Computed values

rhombohedral K2HfB2O6 (No. 166)
functional: r²SCAN shifted to the HSE06 gap
absorption threshold for vertical transitions at α = 1 μm⁻¹: 7.01 eV
calculated E_onset − Eg: 1.17 eV
absorption threshold for vertical transitions at α = 10 μm⁻¹: 7.22 eV
direct absorption coefficient at 589 nm: 0.00 per μm
ideal solar cell efficiency for a 0.5 μm thick absorber with direct absorption only: 0.0 %